Within RPBE, the Σ51 (117)[1-10] symmetric tilt grain boundary in fcc Ir (remark: not checked against measurements) is found to have a work of separation, W_sep of 3.88 J/m².
Within r²SCAN, Sigma-3 (552)/(112)[1-10] asymmetric tilt grain boundary in face-centered cubic Al (remark: not checked against measurements) is found to have a work of separation, W_sep of 1.92 J/m².
the face-centred cubic Cu(111) / B / face-centred cubic Cu(111) stack with B at 3 × 10¹⁴ cm⁻² (layers listed bottom to top, parallel close-packed rows, the two electrodes aligned) was studied in r²SCAN (remark: this method missed its lab check; an idealized interface), where its W_sep (weakest cleavage plane) equals 3.02 J/m².
Within RPBE, the Σ57 (445)[1-10] symmetric tilt grain boundary in CsCl-type NiAl (remark: not checked against measurements; the cut leaves faces that lie above the crystal's plain ones) is found to have a work of separation, W_sep of 3.05 J/m².
Within GGA-PBEsol, the (10-11) twin boundary in corundum Al2O3 (remark: not checked against measurements; a lower structure may exist; the cut leaves faces that lie above the crystal's plain ones) is found to have a work of separation, W_sep of 3.74 J/m².
symmetric [1-210] tilt GB on the (10-14) plane in hcp Ru was studied in GGA-PBEsol (remark: not checked against measurements), where its work of separation, W_sep equals 5.02 J/m².
Within GGA-PBEsol, the (112) twin domain boundary in β-Ga2O3 (remark: not checked against measurements) is found to have a work of separation, W_sep of 1.54 J/m².
Within r²SCAN, the C11b WSi2 (3 3 10)[1-10] symmetric tilt grain boundary (remark: not checked against measurements) is found to have a work of separation, W_sep of 3.50 J/m².
Within r²SCAN, the Σ51 (117)[1-10] symmetric tilt grain boundary in bcc Mo (remark: not checked against measurements) is found to have a work of separation, W_sep of 4.74 J/m².
Within GGA-PBEsol, the (32-52)-twin boundary in A3-structured Zr (remark: not checked against measurements; a lower structure may exist; the work of separation may be too high; may not be converged; may depend on the cell's size) is found to have a work of separation, W_sep of 3.28 J/m².
the (323) twin boundary in θ-CuAl2 was studied in GGA-PBEsol (remark: not checked against measurements), where its work of separation, W_sep equals 2.37 J/m².
Within GGA-PBEsol, the RuAl(110)/C/RuAl(110) sandwich (CsCl-type RuAl, 12.7 C atoms per nm²) (stacking from bottom to top, close-packed rows parallel) (remark: the same calculation in r2SCAN missed its lab check; an idealized interface; the parted faces rebuild; a lower structure may exist) is found to have a W_sep (weakest cleavage plane) of 3.71 J/m².
the (102) twin boundary in monoclinic ZrO2 was studied in GGA-PBEsol (remark: not checked against measurements), where its work of separation, W_sep equals 1.80 J/m².
Within r²SCAN, the Σ19 [-111] symmetric tilt grain boundary with (532) boundary planes in RhAl (CsCl structure) (remark: not checked against measurements) is found to have a work of separation, W_sep of 3.21 J/m².
Within r²SCAN, the interface between bcc Mo(110) and fcc Cu(111) containing 28.4 oxygen atoms per square nanometer (stacking from bottom to top, 11:14 coincidence cell, strain ≤ 1.7%, close-packed rows rotated by 4° from one crystal to the next) (remark: this method missed its lab check; an idealized interface; the parted faces rebuild) is found to have a W_sep (weakest cleavage plane) of 0.57 J/m².
the Σ29 (730)[001] symmetric tilt grain boundary in bcc W was studied in r²SCAN (remark: not checked against measurements), where its work of separation, W_sep equals 5.18 J/m².
Within RPBE, the Σ13 (31-40)[0001] symmetric tilt grain boundary in hcp Hf (remark: not checked against measurements; the work of separation may be too high; may not be converged; the cut leaves faces that lie above the crystal's plain ones; may depend on the cell's size; the boundary is a wide layer) is found to have a work of separation, W_sep of 2.95 J/m².
the (32-52) twin boundary of TaN in its WC-type structure was studied in GGA-PBEsol (remark: not checked against measurements), where its work of separation, W_sep equals 4.33 J/m².
Within GGA-PBEsol, the Σ17 (410)[001] symmetric tilt grain boundary in fcc Ag (remark: not checked against measurements) is found to have a work of separation, W_sep of 1.73 J/m².
the Σ55 (756)[11-2] symmetric tilt grain boundary in bcc Nb was studied in r²SCAN (remark: not checked against measurements; the work of separation may be too high), where its work of separation, W_sep equals 3.82 J/m².
the Σ3 (112)[1-10] symmetric tilt grain boundary in rock-salt MgO was studied in HSE (remark: not checked against measurements), where its work of separation, W_sep equals 3.07 J/m².
a (111) twin in C54-type TiSi2 (a shortest, c longest) was studied in r²SCAN (remark: not checked against measurements; the cut leaves faces that lie above the crystal's plain ones), where its work of separation, W_sep equals 2.90 J/m².
the Σ59 (553)[1-10] symmetric tilt grain boundary in rock-salt TaC was studied in r²SCAN (remark: not checked against measurements), where its work of separation, W_sep equals 5.24 J/m².
Within GGA-PBEsol, the Σ43 (335)[1-10] symmetric tilt grain boundary in rock-salt ZrN (remark: not checked against measurements) is found to have a work of separation, W_sep of 3.37 J/m².
the D022 Al3Ti(112) / 2.4 O atoms per nm² / D022 Al3Ti(112) junction (listed from the bottom up, close-packed rows parallel, the two leads aligned) was studied in RPBE (remark: the same calculation in r2SCAN missed its lab check; an idealized interface), where its W_sep (weakest cleavage plane) equals 1.99 J/m².
the Σ9 (111)/(-1-15)[1-10] asymmetric tilt grain boundary in CsCl-type IrAl was studied in GGA-PBEsol (remark: not checked against measurements), where its work of separation, W_sep equals 3.67 J/m².
Within GGA-PBEsol, the Σ7 (111) twist grain boundary in fcc Rh (remark: not checked against measurements) is found to have a work of separation, W_sep of 4.18 J/m².
the (20-21)[1-210] symmetric tilt grain boundary in AlB2-type TiB2 was studied in RPBE (remark: not checked against measurements; the cut leaves faces that lie above the crystal's plain ones), where its work of separation, W_sep equals 5.24 J/m².
Within RPBE, the RuSi(110)/Cl/RuSi(110) sandwich (CsCl-type RuSi, 6.7 Cl atoms per nm²) (stacking from bottom to top, close-packed rows parallel) (remark: the same calculation in r2SCAN missed its lab check; an idealized interface; the parted faces rebuild; a small or negative work is unsure) is found to have a W_sep (weakest cleavage plane) of 0.09 J/m².
Within r²SCAN, the Σ37 (610)[001] symmetric tilt grain boundary in fcc Au (remark: not checked against measurements; a lower structure may exist) is found to have a work of separation, W_sep of 1.71 J/m².
Within GGA-PBEsol, the Σ25 (430)[001] symmetric tilt grain boundary in rock-salt TiN (remark: not checked against measurements) is found to have a work of separation, W_sep of 2.50 J/m².
Within GGA-PBEsol, the Σ59 (3 3 10)[1-10] symmetric tilt grain boundary in bcc Ta (remark: not checked against measurements; may depend on the cell's size) is found to have a work of separation, W_sep of 4.60 J/m².